Task: estimate the rev-vdW-DF2 result for the band of the Si-O stretch of OH bonded to Si (mixed with the bend of OH bonded to Si; motion of the slab's own bonds; the lower in wavenumber of 2 such; one mode per cell) at the reacting site before the step O-Hf(C5H5)2Cl* + H2O → O-Hf(C5H5)2(OH)* + HCl (earlier: HfCp2Cl2 binds at O-H and loses Cl as HCl) on α-cristobalite SiO2(101) with 4.9 single silanols per nm² (1.6 nm² cell) (remark: such values missed their lab check in r2SCAN+rVV10).
Answer: wave number (harmonic) 866 1/cm

Task: estimate the HISS result for a threefold-coordinated Ga atom with one dangling bond and three N neighbours, near the interface between SiO$_{2}$ and the polar faces of GaN (0.7 Å into the GaN from interface 1, the Ga face, (0001), of GaN against SiO2, total charge 0, reaction: among the atoms of Ga-H + H′2, a step that breaks Ga-O, Ga-H and H-H and forms Ga-H and H-H) (remark: one path at one site in one model; a more direct path may be much lower; not checked against measurements).
Answer: TS energy vs. isolated neutral passivated site + H$_{2}$(g) 0.97 eV

Task: estimate the DD-PBE0 on HSE06 geometries result for an O vacancy defect neighboring Hf replacing Al in alpha-Al$_{2}$O$_{3}$ in R-3c (charge -1, spin 1, about C1 symmetry, nucleus: Hf with 5 O at 2.09 to 2.40 Å, part of the defect and with the most spin) (remark: the ground state is unsure).
Answer: Voronoi atomic spin population ρ 0.978 electrons

Q: What does rev-vdW-DF2//r²SCAN+rVV10 give for the reaction Li(dmae)* → Li vacancy + Li(dmae)(g) (dmae = 2-dimethylaminoethoxide) at a top Li atom (originally bonded to 5 F) on LiF(100) surface (1.18 nm² surface cell) (remark: not checked against measurements)?
A: The desorption energy (E$_{des}$) of the etch product is 3.41 eV.

Task: estimate the HSE06 ΔSCF on r²SCAN geometries result for the O atom (of those within 4 Å) whose 1s level changes most at interstitial H (charge -1) in amorphous indium gallium zinc oxide with an atomic ratio of In:Ga:Zn = 5:1:3 (remark: not checked against measurements; a learned potential made the glass; without the cell's charged background, about 0.2 eV higher per unit of positive charge; some sites include a lasting rearrangement of the glass; most sites probably have a lower form).
Answer: site-averaged O 1s CLS in 1 In + 1 Ga + 2 Zn coordination (3 sites, site BE minus mean O BE in the defect-free film) -0.01 eV

Task: estimate the BEEF-vdW on rescaled rev-vdW-DF2 geometries result for H diffusion toward the bulk at the Cu(100) surface (weakest-bound of 9 H adatoms per supercell (15.4 atoms/nm²), from its preferred subsurface site in the top 2.15 Å to its preferred site 2.15 to 4.3 Å below the surface, others still adsorbed) (remark: not checked against measurements; a host atom moved far off its site; metastable, as a structure with another adatom moved lies lower; the saddle leads to a state with another adatom moved).
Answer: overall barrier height excluding zero-point energy 0.69 eV

Task: estimate the r2SCAN result for In-substituted wurtzite ZnO (cation-site fraction 12.5%) with compensating cation vacancies (cation-site fraction 6.25%) (0 GPa, one Zn$_{39}$In$_{6}$O$_{48}$ quasirandom supercell, spatially uniform +P to −P switching through P6_3/mmc) (remark: the same calculation in r2SCAN+rVV10 missed its lab check; real films switch at far lower fields).
Answer: homogeneous-switching coercive field from the path's steepest slope, forward 11.6 MV/cm and E$_{c}$,int from the path's maximum slope, backward direction 7.7 MV/cm

Q: What does r2SCAN give for ZnO (wurtzite), Ca content 50% of cation sites (zero stress, one Zn$_{24}$Ca$_{24}$O$_{48}$ special quasirandom structure (SQS), single-domain) (remark: not checked against measurements)?
A: The piezoelectric tensor component e$_{33}$ is 2.38 C/m², the piezoelectric tensor component e$_{31}$ is -0.51 C/m², the piezoelectric tensor component e$_{15}$ is -0.21 C/m² and the e$_{31}$,f is -2.54 C/m².